{"compound": "B2 NiMn", "space_group": "Pm-3m", "method": "r2SCAN", "density of states within about 0.2 eV of the Fermi level [states/eV per atom]": 0.484, "mean Fermi velocity [10⁵ m/s]": 4.835, "spin polarisation near the Fermi level [%]": -36.31, "largest spin moment on one atom [μB]": 3.770}
{"compound": "eta2-CuAl", "system": "biaxially strained by +1.2% in the (001) plane", "method": "LDA", "density of states within about 0.2 eV of the Fermi level [states/eV per atom]": 0.205, "energy relative to the unstrained cell [meV/atom]": 3.221, "mean in-plane stress, positive in tension [GPa]": 3.203}
{"compound": "SbTaP2I2", "space_group": "P-6m2", "system": "at 0.5 GPa", "method": "PBE+D3(BJ)", "density of states within about 0.2 eV of the Fermi level [states/eV per atom]": 0.436}
{"compound": "NiSi2", "space_group": "Fm-3m", "method": "PBE", "density of states within about 0.2 eV of the Fermi level [states/eV per atom]": 0.304, "mean Fermi velocity [10⁵ m/s]": 6.867, "shear modulus (Hill average) [GPa]": 47.37, "Young's modulus (Hill average) [GPa]": 128.1, "elastic constant C11 [GPa]": 179.6, "elastic constant C12 [GPa]": 126.3}
{"compound": "Li2NbOsO6", "space_group": "R3", "system": "+2.4% biaxial strain in the (0001) plane, other dimensions held", "method": "PBE+rVV10L", "density of states within about 0.2 eV of the Fermi level [states/eV per atom]": 0.553}
{"compound": "FeMnLaGe2", "space_group": "I-4m2", "method": "PBE", "remark": "doubtful", "density of states within about 0.2 eV of the Fermi level [states/eV per atom]": 0.543, "spin polarisation near the Fermi level [%]": 26.88, "largest spin moment on one atom [μB]": 2.824}
{"compound": "AlInPd", "space_group": "F-43m", "method": "AM05", "density of states within about 0.2 eV of the Fermi level [states/eV per atom]": 0.386, "mean Fermi velocity [10⁵ m/s]": 11.21}
{"compound": "PdCo", "space_group": "R-3m", "method": "PBEsol", "density of states within about 0.2 eV of the Fermi level [states/eV per atom]": 1.085, "mean Fermi velocity [10⁵ m/s]": 3.596, "spin polarisation near the Fermi level [%]": -73.72, "energy relative to the P-6m2 structure [meV/atom]": 8.08}
{"compound": "RuO2", "space_group": "I4_1/amd", "method": "PBE", "density of states within about 0.2 eV of the Fermi level [states/eV per atom]": 0.667}
{"compound": "Ru3Ir", "space_group": "Pmm2", "method": "revPBE", "density of states within about 0.2 eV of the Fermi level [states/eV per atom]": 0.858}
{"compound": "Al4IrPt3", "space_group": "R3", "method": "PBEsol", "density of states within about 0.2 eV of the Fermi level [states/eV per atom]": 0.452}
{"compound": "CoFeSi4", "space_group": "R-3m", "system": "uniaxial [1-100] strain of +2.4%, laterally clamped", "method": "vdW-DF", "density of states within about 0.2 eV of the Fermi level [states/eV per atom]": 0.673, "energy relative to the unstrained cell [meV/atom]": 4.942, "uniaxial stress, positive in tension [GPa]": 4.670}